First-principles data

Formula & Space group & Theory & Remark & Result \\
\hline
LaAg3Al2 & Cmmm & r2SCAN & - & K_0 90 GPa \\
Ba3PtAu2 & Cmmm & r2SCAN & - & mean ε2 over 800–2500 nm (interband only, no Drude term) 4.4 \\
Pu2NI3 & C2/m & r2SCAN+rVV10 & - & m_e* along b 4.5 mₑ; electron effective mass at 5° from the normal to the bc plane 33 mₑ; effective electron mass at 5° to the c direction 49 mₑ \\
CaPdZnAl & R3m & r2SCAN & - & C11 154 GPa; C12 57.7 GPa; C13 22.3 GPa; C33 75.4 GPa; C44 15.3 GPa; C14 0.0 GPa \\
Rb3Ag2PdBr9 & P-3m1 & r2SCAN+rVV10 & - & Br 4p PDOS per atom integrated over occupied states 5.5; band center ε_4p − E_F of occupied Br states -2.27 eV \\
CaFeInO4 & Cmcm & r2SCAN+U & - & C44 12.0 GPa; C55 17.1 GPa; C66 24.3 GPa \\
Zn3MnO4 & I-42m & r2SCAN+U & - & C11 166 GPa; C12 130 GPa; C13 130 GPa; C33 164 GPa; C44 56.9 GPa; C66 57.3 GPa \\
C36H29N3O8 & P1 & r2SCAN+rVV10 & - & ΔE_f -0.21 eV atom⁻¹ \\
GaPuF6 & Fm-3m & r2SCAN+U & - & Pu 5f PDOS per atom integrated over occupied states 5.2; Pu 5f-band center vs. VBM (occupied states) -0.41 eV; F 2p PDOS per atom integrated over occupied states 5.5; F 2p-band center vs. VBM (occupied states) -5.24 eV \\
ZnInON & Pmc2_1 & r2SCAN & - & O 2p PDOS per atom integrated over occupied states 5.1; O 2p-band center vs. VBM (occupied states) -3.37 eV; N 2p PDOS per atom integrated over occupied states 4.5; N 2p-band center vs. VBM (occupied states) -2.03 eV \\
PdIn8Sn2 & C2/m & r2SCAN & - & bare Drude plasma energy 5.90 eV; unscreened plasma energy (minimum over polarisation directions) 4.84 eV; lowest volume plasmon energy E_p 11.72 eV; plasmonic quality factor −ε_1/ε_2 at 633 nm 1.1; opaque-surface solar absorptance α_sol 19 %; VLT (10 nm film) 14 % \\
Rh3Sn & P6_3/mmc & r2SCAN & metallic, and in good metals electrons carry most of the heat & electronic thermal conductivity LσT at 300 K (Wiedemann–Franz) 23 W/mK; ratio of bulk modulus to shear modulus 2.73; compressional wave velocity 5.32 km/s; shear wave velocity 2.64 km/s; v_m 2.96 km/s; Debye temperature θ_D 357 K; minimum lattice contribution to the thermal conductivity 0.96 W/mK \\
Zr4SnC2S & P-6m2 & r2SCAN & - & calculated band-gap energy (incl. SOC) 0.00 eV \\
AcPaSi2O8 & I-4m2 & r2SCAN & - & mean atomic volume 13.6 Å^3/atom \\
CaScNi4 & F-43m & r2SCAN & - & C11 174 GPa; C12 104 GPa; C44 57.4 GPa \\
Zr3Pd2PtIn3 & P-62m & r2SCAN & - & reflectivity for light of wavelength 450 nm 49 %; reflectivity for light of wavelength 550 nm 56 %; reflectivity for light of wavelength 633 nm 58 %; reflectivity for light of wavelength 650 nm 59 % \\